## thermally activated ALD of HfSi on the (210) plane of HfSi terminated by silicon (cell edges a > c > b), dosing HfF₄ and then Si₃H₈, doses: 10 Pa for 2 s then 100 Pa for 10 s, with 5 s purges
a mean-field microkinetic model on r2SCAN+rVV10//rev-vdW-DF2 (worse than guessing on published processes) results
remark: this model missed its lab check; some by-products' volatility is assumed; no growth of HfSi; that may be false, as this functional puts deposition too far uphill
net Hf atom uptake per ALD cycle at 100 °C: 0.00 atoms/nm²
net Si atom uptake per ALD cycle at 100 °C: 0.00 atoms/nm²
net Hf atom uptake per ALD cycle at 200 °C: 0.00 atoms/nm²
net Si atom uptake per ALD cycle at 200 °C: 0.00 atoms/nm²
net Hf atom uptake per ALD cycle at 300 °C: 0.00 atoms/nm²
net Si atom uptake per ALD cycle at 300 °C: 0.00 atoms/nm²